DFT results

ZnTiO3 (Pnma), on the lattice of ZnZrO3; M11 (remark: doubtful: a control may not isolate what it is meant to, or may not be quite as described); calculated E$_g$^dir: 9.113 eV; vs experiment: unstrained ZnTiO3 (R-3): band gap 3.1 eV
KSrP (R-3m); evGW@r2SCAN; calculated E$_g$^dir: 1.841 eV